At the PBEsol on r²SCAN+rVV10 geometries level, perovskite CaTiO3:La,N (1 La_Ca + 1 N_O per 8 f.u.) (lowest arrangement found, stress-free, space group P1, pseudocubic axes a ≤ b ≤ c) (remark: not checked against measurements) shows an average titanium Born charge along a of 6.74 e, an average Born effective charge of Ti along the b axis of 6.69 e, a Born effective charge along c averaged over all Ti ions of 6.96 e, an average oxygen Born charge along a of -3.17 e, an average Born effective charge of O along the b axis of -3.17 e and a Born effective charge along c averaged over all O ions of -3.05 e. At the PBEsol on r²SCAN+rVV10 geometries level, perovskite SrTiO3:La,Al (1 La_Sr + 1 Al_Ti per 4 f.u.) (lowest arrangement found, (111) film at +2% biaxial strain, space group P1, pseudocubic axes a ≤ b ≤ c) (remark: not checked against measurements; for one orientation of the dopants) shows an average titanium Born charge along a of 6.29 e, an average Born effective charge of Ti along the b axis of 6.43 e, a Born effective charge along c averaged over all Ti ions of 6.43 e, an average aluminum Born charge along a of 3.96 e, an average Born effective charge of Al along the b axis of 3.90 e and a Born effective charge along c averaged over all Al ions of 4.00 e. At the PBEsol on r²SCAN+rVV10 geometries level, anatase TiO2 co-doped with 1 Ga and 1 Ta on Ti sites per 8 formula units (lowest arrangement found, stress-free, space group P-42m, the ideal anatase cell's axes a ≤ b) (remark: not checked against measurements) shows an average titanium Born charge along a of 6.54 e, an average Born effective charge of Ti along the b axis of 6.54 e, a Born effective charge along c averaged over all Ti ions of 5.38 e, an average gallium Born charge along a of 3.82 e, an average Born effective charge of Ga along the b axis of 3.82 e and a Born effective charge along c averaged over all Ga ions of 4.09 e. According to PBEsol on r²SCAN+rVV10 geometries, rutile-type TiO2 ((101) film at +0.5% biaxial strain, space group P1, the ideal rutile cell's axes) (remark: not checked against measurements; its symmetry isn't settled) has an average titanium Born charge along a of 6.22 e, an average Born effective charge of Ti along the b axis of 6.25 e, a Born effective charge along c averaged over all Ti ions of 7.67 e, an average oxygen Born charge along a of -3.11 e, an average Born effective charge of O along the b axis of -3.12 e and a Born effective charge along c averaged over all O ions of -3.84 e. According to PBEsol on r²SCAN+rVV10 geometries, perovskite CaTiO3:La,Sc (2 La_Ca + 2 Sc_Ti per 8 f.u.) (one quasi-random cell, stress-free, space group P1, pseudocubic axes a ≤ b ≤ c) (remark: not checked against measurements) has an average titanium Born charge along a of 6.50 e, an average Born effective charge of Ti along the b axis of 6.23 e, a Born effective charge along c averaged over all Ti ions of 6.04 e, an average scandium Born charge along a of 4.30 e, an average Born effective charge of Sc along the b axis of 4.60 e and a Born effective charge along c averaged over all Sc ions of 4.88 e. At the PBEsol on r²SCAN+rVV10 geometries level, perovskite SrTiO3 with 1 Zr for Ti in 4 formula units ((001) film clamped to the lattice of SrVO3, space group P4, pseudocubic axes a ≤ b) (remark: not checked against measurements; for one orientation of the dopants) shows an average titanium Born charge along a of 6.97 e, an average Born effective charge of Ti along the b axis of 6.97 e, a Born effective charge along c averaged over all Ti ions of 5.49 e, an average oxygen Born charge along a of -3.11 e, an average Born effective charge of O along the b axis of -3.11 e and a Born effective charge along c averaged over all O ions of -2.77 e. According to PBEsol on r²SCAN+rVV10 geometries, a (110)-oriented TiO2/HfO2 superlattice in the rutile structure (2 and 2 cation planes in turn, stress-free, space group P-1, the ideal rutile cell's axes a ≤ b) (remark: not checked against measurements) has an average titanium Born charge along a of 5.01 e, an average Born effective charge of Ti along the b axis of 4.90 e, a Born effective charge along c averaged over all Ti ions of 6.75 e, an average hafnium Born charge along a of 5.80 e, an average Born effective charge of Hf along the b axis of 5.85 e and a Born effective charge along c averaged over all Hf ions of 6.20 e. At the PBEsol on r²SCAN+rVV10 geometries level, (Mg, F) co-doped rutile TiO2 with 1 Mg replacing Ti and 2 F replacing O in 16 formula units (lowest arrangement found, stress-free, space group C2/m, the ideal rutile cell's axes a ≤ b) (remark: not checked against measurements) shows an average titanium Born charge along a of 5.91 e, an average Born effective charge of Ti along the b axis of 5.91 e, a Born effective charge along c averaged over all Ti ions of 7.37 e, an average magnesium Born charge along a of 2.52 e, an average Born effective charge of Mg along the b axis of 2.52 e and a Born effective charge along c averaged over all Mg ions of 2.53 e. According to PBEsol on r²SCAN+rVV10 geometries, rutile-type TiO2 ((110) film clamped to the lattice of IrO2, space group Cmm2, the ideal rutile cell's axes a ≤ b) (remark: not checked against measurements) has an average titanium Born charge along a of 6.29 e, an average Born effective charge of Ti along the b axis of 6.29 e, a Born effective charge along c averaged over all Ti ions of 6.25 e, an average oxygen Born charge along a of -3.14 e, an average Born effective charge of O along the b axis of -3.14 e and a Born effective charge along c averaged over all O ions of -3.12 e. At the PBEsol on r²SCAN+rVV10 geometries level, a (110)-oriented TiO2/SnO2 superlattice in the rutile structure (1 and 3 cation planes in turn, stress-free, space group Pm, the ideal rutile cell's axes a ≤ b) (remark: not checked against measurements) shows an average titanium Born charge along a of 4.67 e, an average Born effective charge of Ti along the b axis of 4.67 e, a Born effective charge along c averaged over all Ti ions of 6.85 e, an average tin Born charge along a of 4.34 e, an average Born effective charge of Sn along the b axis of 4.34 e and a Born effective charge along c averaged over all Sn ions of 4.47 e. At the PBEsol on r²SCAN+rVV10 geometries level, anatase TiO2 co-doped with 2 V on Ti and 2 N on O sites per 8 formula units (lowest arrangement found, stress-free, space group P21, the ideal anatase cell's axes a ≤ b) (remark: not checked against measurements) shows an average titanium Born charge along a of 6.31 e, an average Born effective charge of Ti along the b axis of 6.31 e, a Born effective charge along c averaged over all Ti ions of 6.03 e, an average vanadium Born charge along a of 5.30 e, an average Born effective charge of V along the b axis of 5.30 e and a Born effective charge along c averaged over all V ions of 4.53 e. At the PBEsol on r²SCAN+rVV10 geometries level, Sr-site-substituted SrTiO3 in the perovskite structure (3 Ba per 4 f.u.) (lowest arrangement found, (001) film at +3% biaxial strain, space group Pmm2, pseudocubic axes a ≤ b) (remark: not checked against measurements; for one orientation of the dopants) shows an average titanium Born charge along a of 5.37 e, an average Born effective charge of Ti along the b axis of 5.37 e, a Born effective charge along c averaged over all Ti ions of 6.79 e, an average oxygen Born charge along a of -2.72 e, an average Born effective charge of O along the b axis of -2.72 e and a Born effective charge along c averaged over all O ions of -3.15 e. According to PBEsol on r²SCAN+rVV10 geometries, rutile TiO2 with 3 Zr for Ti in 8 formula units (one quasi-random cell, stress-free, space group Cm, the ideal rutile cell's axes a ≤ b) (remark: not checked against measurements) has an average titanium Born charge along a of 5.78 e, an average Born effective charge of Ti along the b axis of 5.68 e, a Born effective charge along c averaged over all Ti ions of 7.07 e, an average zirconium Born charge along a of 5.76 e, an average Born effective charge of Zr along the b axis of 5.79 e and a Born effective charge along c averaged over all Zr ions of 6.95 e. According to PBEsol on r²SCAN+rVV10 geometries, perovskite SrTiO3 with 1 Zr for Ti in 4 formula units ((001) film at -1% biaxial strain, space group P1, pseudocubic axes a ≤ b) (remark: not checked against measurements; for one orientation of the dopants) has an average titanium Born charge along a of 6.90 e, an average Born effective charge of Ti along the b axis of 6.90 e, a Born effective charge along c averaged over all Ti ions of 6.14 e, an average oxygen Born charge along a of -3.09 e, an average Born effective charge of O along the b axis of -3.10 e and a Born effective charge along c averaged over all O ions of -2.96 e. According to PBEsol on r²SCAN+rVV10 geometries, perovskite SrTiO3 with 4 Ca for Sr in 8 formula units (one quasi-random cell, (001) film at -2% biaxial strain, space group P42mc, pseudocubic axes a ≤ b) (remark: not checked against measurements; for one orientation of the dopants) has an average titanium Born charge along a of 6.67 e, an average Born effective charge of Ti along the b axis of 6.67 e, a Born effective charge along c averaged over all Ti ions of 5.11 e, an average oxygen Born charge along a of -3.06 e, an average Born effective charge of O along the b axis of -3.06 e and a Born effective charge along c averaged over all O ions of -2.58 e. At the PBEsol on r²SCAN+rVV10 geometries level, anatase TiO2 co-doped with 2 In and 2 Ta on Ti sites per 8 formula units (lowest arrangement found, stress-free, space group P-1, the ideal anatase cell's axes a ≤ b) (remark: not checked against measurements) shows an average titanium Born charge along a of 6.33 e, an average Born effective charge of Ti along the b axis of 6.17 e, a Born effective charge along c averaged over all Ti ions of 4.96 e, an average indium Born charge along a of 3.70 e, an average Born effective charge of In along the b axis of 3.89 e and a Born effective charge along c averaged over all In ions of 3.93 e. At the PBEsol on r²SCAN+rVV10 geometries level, a (100)-oriented TiO2/HfO2 superlattice in the rutile structure (2 and 1 cation planes in turn, stress-free, space group Pnn2, the ideal rutile cell's axes) (remark: not checked against measurements; the rutile cell can't hold a distortion that may lower it) shows an average titanium Born charge along a of 5.59 e, an average Born effective charge of Ti along the b axis of 5.91 e, a Born effective charge along c averaged over all Ti ions of 6.72 e, an average hafnium Born charge along a of 6.50 e, an average Born effective charge of Hf along the b axis of 5.97 e and a Born effective charge along c averaged over all Hf ions of 6.18 e. At the PBEsol on r²SCAN+rVV10 geometries level, the 8-formula-unit anatase TiO2 supercell with 1 Hf substituted for Ti ((001) film at +2% biaxial strain, space group P2, the ideal anatase cell's axes a ≤ b) (remark: not checked against measurements) shows an average titanium Born charge along a of 6.23 e, an average Born effective charge of Ti along the b axis of 6.23 e, a Born effective charge along c averaged over all Ti ions of 5.66 e, an average hafnium Born charge along a of 5.83 e, an average Born effective charge of Hf along the b axis of 5.83 e and a Born effective charge along c averaged over all Hf ions of 5.82 e. According to PBEsol on r²SCAN+rVV10 geometries, a (110)-oriented TiO2/SnO2 superlattice in the rutile structure (3 and 1 cation planes in turn, stress-free, space group P1, the ideal rutile cell's axes a ≤ b) (remark: not checked against measurements; the rutile cell can't hold a distortion that may lower it) has an average titanium Born charge along a of 5.47 e, an average Born effective charge of Ti along the b axis of 5.39 e, a Born effective charge along c averaged over all Ti ions of 7.40 e, an average tin Born charge along a of 5.00 e, an average Born effective charge of Sn along the b axis of 5.06 e and a Born effective charge along c averaged over all Sn ions of 4.35 e. At the PBEsol on r²SCAN+rVV10 geometries level, Ti-site-substituted CaTiO3 in the perovskite structure (3 Hf per 8 f.u.) (one quasi-random cell, stress-free, space group P1, pseudocubic axes a ≤ b ≤ c) (remark: not checked against measurements) shows an average titanium Born charge along a of 6.36 e, an average Born effective charge of Ti along the b axis of 6.04 e, a Born effective charge along c averaged over all Ti ions of 6.32 e, an average oxygen Born charge along a of -2.85 e, an average Born effective charge of O along the b axis of -2.87 e and a Born effective charge along c averaged over all O ions of -2.87 e. According to PBEsol on r²SCAN+rVV10 geometries, a (100)-oriented TiO2/ZrO2 superlattice in the rutile structure (3 and 1 cation planes in turn, stress-free, space group P2, the ideal rutile cell's axes) (remark: not checked against measurements) has an average titanium Born charge along a of 5.81 e, an average Born effective charge of Ti along the b axis of 6.11 e, a Born effective charge along c averaged over all Ti ions of 6.94 e, an average zirconium Born charge along a of 6.70 e, an average Born effective charge of Zr along the b axis of 5.93 e and a Born effective charge along c averaged over all Zr ions of 6.40 e. According to PBEsol on r²SCAN+rVV10 geometries, the 8-formula-unit anatase TiO2 supercell with 5 Ge substituted for Ti (one quasi-random cell, stress-free, space group P2, the ideal anatase cell's axes a ≤ b) (remark: not checked against measurements) has an average titanium Born charge along a of 5.22 e, an average Born effective charge of Ti along the b axis of 5.22 e, a Born effective charge along c averaged over all Ti ions of 5.04 e, an average germanium Born charge along a of 4.65 e, an average Born effective charge of Ge along the b axis of 4.65 e and a Born effective charge along c averaged over all Ge ions of 4.28 e. According to PBEsol on r²SCAN+rVV10 geometries, rutile TiO2 with 1 Sr for Ti and 2 interstitial H in 8 formula units (lowest arrangement found, stress-free, space group Cm, the ideal rutile cell's axes a ≤ b) (remark: not checked against measurements; the rutile cell is partly reconstructed) has an average titanium Born charge along a of 5.24 e, an average Born effective charge of Ti along the b axis of 5.59 e, a Born effective charge along c averaged over all Ti ions of 6.11 e, an average strontium Born charge along a of 2.52 e, an average Born effective charge of Sr along the b axis of 2.72 e and a Born effective charge along c averaged over all Sr ions of 2.91 e. At the PBEsol on r²SCAN+rVV10 geometries level, Ti-site-substituted CaTiO3 in the perovskite structure (3 Zr per 8 f.u.) (one quasi-random cell, stress-free, space group P1, pseudocubic axes a ≤ b ≤ c) (remark: not checked against measurements) shows an average titanium Born charge along a of 6.30 e, an average Born effective charge of Ti along the b axis of 6.27 e, a Born effective charge along c averaged over all Ti ions of 6.07 e, an average oxygen Born charge along a of -2.86 e, an average Born effective charge of O along the b axis of -2.88 e and a Born effective charge along c averaged over all O ions of -2.88 e. At the PBEsol on r²SCAN+rVV10 geometries level, Ruddlesden-Popper Sr2TiO4 with 1 Ti replaced by Sn per 4 formula units (stress-free, space group P4/m, the ideal Ruddlesden-Popper cell's axes a ≤ b) (remark: not checked against measurements) shows an average titanium Born charge along a of 6.58 e, an average Born effective charge of Ti along the b axis of 6.58 e, a Born effective charge along c averaged over all Ti ions of 5.18 e, an average oxygen Born charge along a of -2.73 e, an average Born effective charge of O along the b axis of -2.73 e and a Born effective charge along c averaged over all O ions of -2.57 e. At the PBEsol on r²SCAN+rVV10 geometries level, rutile TiO2 with 1 Ti replaced by In and 1 interstitial hydrogen in a supercell of 8 formula units (lowest arrangement found, stress-free, space group P1, the ideal rutile cell's axes a ≤ b) (remark: not checked against measurements) shows an average titanium Born charge along a of 5.79 e, an average Born effective charge of Ti along the b axis of 5.86 e, a Born effective charge along c averaged over all Ti ions of 6.86 e, an average indium Born charge along a of 3.67 e, an average Born effective charge of In along the b axis of 3.81 e and a Born effective charge along c averaged over all In ions of 4.13 e. According to PBEsol on r²SCAN+rVV10 geometries, Ruddlesden-Popper Sr3Ti2O7 with 1 Sr replaced by Pb per 2 formula units (stress-free, space group P1, the ideal Ruddlesden-Popper cell's axes a ≤ b) (remark: not checked against measurements) has an average titanium Born charge along a of 7.10 e, an average Born effective charge of Ti along the b axis of 6.94 e, a Born effective charge along c averaged over all Ti ions of 6.02 e, an average oxygen Born charge along a of -3.15 e, an average Born effective charge of O along the b axis of -3.10 e and a Born effective charge along c averaged over all O ions of -2.95 e. According to PBEsol on r²SCAN+rVV10 geometries, (Mg, F) co-doped rutile TiO2 with 1 Mg replacing Ti and 2 F replacing O in 8 formula units (lowest arrangement found, stress-free, space group C2/m, the ideal rutile cell's axes a ≤ b) (remark: not checked against measurements) has an average titanium Born charge along a of 5.58 e, an average Born effective charge of Ti along the b axis of 5.58 e, a Born effective charge along c averaged over all Ti ions of 6.95 e, an average magnesium Born charge along a of 2.46 e, an average Born effective charge of Mg along the b axis of 2.46 e and a Born effective charge along c averaged over all Mg ions of 2.57 e. According to PBEsol on r²SCAN+rVV10 geometries, a (111) superlattice composed of the perovskites SrTiO3 and CaHfO3 (3 and 1 cation planes in turn, stress-free, space group R3, pseudocubic axes a ≤ b ≤ c) (remark: not checked against measurements) has an average titanium Born charge along a of 6.55 e, an average Born effective charge of Ti along the b axis of 6.55 e, a Born effective charge along c averaged over all Ti ions of 6.56 e, an average hafnium Born charge along a of 6.43 e, an average Born effective charge of Hf along the b axis of 6.44 e and a Born effective charge along c averaged over all Hf ions of 6.45 e. At the PBEsol on r²SCAN+rVV10 geometries level, the 8-formula-unit anatase TiO2 supercell with 1 Sn substituted for Ti ((001) film at 0% biaxial strain, space group P-42m, the ideal anatase cell's axes a ≤ b) (remark: not checked against measurements) shows an average titanium Born charge along a of 6.35 e, an average Born effective charge of Ti along the b axis of 6.35 e, a Born effective charge along c averaged over all Ti ions of 5.52 e, an average tin Born charge along a of 4.74 e, an average Born effective charge of Sn along the b axis of 4.74 e and a Born effective charge along c averaged over all Sn ions of 4.82 e. According to PBEsol on r²SCAN+rVV10 geometries, perovskite SrTiO3 with 2 substitutional La_Sr and 1 V_Sr in 8 formula units (lowest arrangement found, stress-free, space group P-4m2, pseudocubic axes a ≤ b ≤ c) (remark: not checked against measurements) has an average titanium Born charge along a of 7.14 e, an average Born effective charge of Ti along the b axis of 7.14 e, a Born effective charge along c averaged over all Ti ions of 7.10 e, an average oxygen Born charge along a of -3.25 e, an average Born effective charge of O along the b axis of -3.25 e and a Born effective charge along c averaged over all O ions of -3.27 e. According to PBEsol on r²SCAN+rVV10 geometries, perovskite SrTiO3:Y,Al (4 Y_Sr + 4 Al_Ti per 8 f.u.) (one quasi-random cell, stress-free, space group P1, pseudocubic axes a ≤ b ≤ c) (remark: not checked against measurements) has an average titanium Born charge along a of 6.08 e, an average Born effective charge of Ti along the b axis of 6.04 e, a Born effective charge along c averaged over all Ti ions of 5.74 e, an average aluminum Born charge along a of 3.36 e, an average Born effective charge of Al along the b axis of 3.40 e and a Born effective charge along c averaged over all Al ions of 3.39 e.